With DD-PBE0 on HSE06 geometries, we obtain for a nearest-neighbor O_N–B_Al pair in 2H-AlN (charge 0, spin 1/2, about Cs symmetry, nucleus: Al with 4 N at 1.87 to 1.90 Å, 4.82 Å from the atom with the most spin, mean of 2 alike) (remark: the isotropic part lacks core polarization) an isotropic ²⁷Al hyperfine coupling a of 15.9 MHz and an axial ²⁷Al hyperfine coupling b (A∥ = a + 2b) of 0.83 MHz.